First-principles data

Formula  Symmetry  Functional  Calculated least direct gap [eV]
Sr2ZnO2(SeO4)  P21  r²SCAN  2.56